| Formula | Symmetry | System | Functional | Remark | Result |
|---|---|---|---|---|---|
| tetragonal Al$_{2}$Se$_{2}$Te | I4$_{1}$md, No. 109 | - | DFT-PBEsol | - | volume 28 Å³/atom |
| monoclinic In$_{3}$Al$_{2}$SbS$_{6}$ | C2/m, No. 12 | - | DFT-PBEsol | without LO-TO splitting | highest zone-center phonon 341 cm-1 |
| monoclinic ZnN$_{6}$ | C2, No. 5 | (001) plane strained biaxially by -2.4%, remaining dimensions unchanged | DFT (r2SCAN) | - | static dielectric constant 5 |
| rhombohedral ordered Zn$_{0.8}$Hg$_{0.2}$Te | R3m, No. 160 | with the lattice vectors of Cd$_{4}$HgTe$_{5}$ | PBEsol0+SOC | - | calculated smallest direct gap 1.061 eV |